Calculated properties

The (0001) surface of hcp Y in P63/mmc (ending in Y over Y) was studied in DFT (r2SCAN), where its surface energy σ equals 0.98 J/m2.
Within DFT (r2SCAN), the (100) surface plane of Ni2ZnGe in Fm-3m, cubic (terminated by a half layer of ZnGe over 2 Ni) is found to have a surface energy σ of 1.66 J/m2.
The (100) surface plane of Zr2Si in I4/mcm, tetragonal (terminated by a half layer of Si over Zr) was studied in DFT (r2SCAN), where its surface energy σ equals 2.53 J/m2.
Within DFT (r2SCAN), the (110) surface plane of Nb6InSb in Pm-3, cubic (terminated by a half layer of InSb over 2 Nb) is found to have a surface energy σ of 2.09 J/m2.
Within DFT (r2SCAN), the (100) surface plane of ZrPtZn5 in P4/mmm, tetragonal (terminated by a half layer of Zn over ZrPtZn2) is found to have a surface energy σ of 1.52 J/m2.
Within DFT (r2SCAN), the (100) surface plane of MgPdAgGa in F-43m, cubic (terminated by a half layer of PdAg over MgGa) is found to have a surface energy σ of 1.31 J/m2.
Within DFT (r2SCAN), the (103) surface plane of α-WB in I4_1/amd, tetragonal (terminated by W over W and B) is found to have a surface energy σ of 3.26 J/m2.
Within DFT (r2SCAN), the (101) surface plane of ErZnAsO in P4/nmm, tetragonal (terminated by As over ZnO) is found to have a surface energy σ of 0.99 J/m2.
Within r2SCAN+rVV10, the (10-13) surface plane of InGeSe3 in P-31m, trigonal (terminated by Se over Se, Ge (out of GeSe), Se (out of GeSe), In, Se and Se) is found to have a surface energy σ of 0.29 J/m2.
The (0001) surface plane of Ca3Cu2Al7 in R-3m, rhombohedral (terminated by a half layer of Al over Ca) was studied in DFT (r2SCAN), where its surface energy σ equals 1.02 J/m2.
Within DFT (r2SCAN), the (103) surface of EuAu2Si2 in I4/mmm (ending in Au over Si) is found to have a surface energy σ of 0.86 J/m2.
The (010) surface plane of Cr2B3 in Cmcm, orthorhombic (terminated by Cr over B) was studied in DFT (r2SCAN), where its surface energy σ equals 3.09 J/m2.
Within DFT (r2SCAN), the (001) surface plane of MoSi2 in Pnma, orthorhombic (terminated by Mo over Si) is found to have a surface energy σ of 2.76 J/m2.
Within r2SCAN+U, the (001) surface plane of Sr2CrMoO6 in C2/m, monoclinic (terminated by a half layer of Cr over O) is found to have a surface energy σ of 1.50 J/m2.
The (110) surface plane of L21 Ru2CrSn (terminated by Ru2CrSn over Ru2CrSn) was studied in DFT (r2SCAN), where its surface energy σ equals 2.14 J/m2.
The (100) surface plane of Cu6GaO8 in Fm-3m, cubic (terminated by a half layer of Cu2Ga over 2 O) was studied in DFT (r2SCAN), where its surface energy σ equals 1.40 J/m2.
Within DFT (r2SCAN), the (110) surface plane of Heusler Cu2TiIn in Fm-3m, cubic (terminated by Cu2TiIn over Cu2TiIn) is found to have a surface energy σ of 1.54 J/m2.
Within r2SCAN+U, the (110) surface of Cs2KCoF6 in Immm (ending in half a plane of Cs over F) is found to have a surface energy σ of 0.41 J/m2.
Within r2SCAN+U, the (01-12) surface plane of Cr2(SO4)3 in R-3, rhombohedral (terminated by O over O and O) is found to have a surface energy σ of 0.56 J/m2.
Within DFT (r2SCAN), the (100) surface plane of grossite (CaAl4O7) (terminated by a half layer of CaO over AlO2) is found to have a surface energy σ of 1.29 J/m2.
Within DFT (r2SCAN), the (001) surface plane of Ca2InN in Cmcm, orthorhombic (terminated by Ca2InN over Ca2InN) is found to have a surface energy σ of 0.69 J/m2.
Within r2SCAN+rVV10, the (0001) surface of BiInS2 in R-3m (ending in half a plane of Bi over S) is found to have a surface energy σ of 1.02 J/m2.
The (10-11) surface of Sr5Al9 in R-3m (ending in half a plane of Sr over Sr and Al) was studied in DFT (r2SCAN), where its surface energy σ equals 0.75 J/m2.
Within DFT (r2SCAN), the (001) surface of Nb2Pt3 in Immm (ending in Pt over Nb) is found to have a surface energy σ of 2.60 J/m2.